DFT results

Within r2SCAN+rVV10, monoclinic Cl4I3K8 (C2/m, monoclinic) is found to have a ⟨V_Bader⟩(K) of 24.2 Å3, a ⟨V_Bader⟩(I) of 59.6 Å3 and a ⟨V_Bader⟩(Cl) of 44.4 Å3.
V2MoZn (P4/mmm) was studied in r²SCAN, where its density of states at the Fermi level equals 0.33 per eV per atom.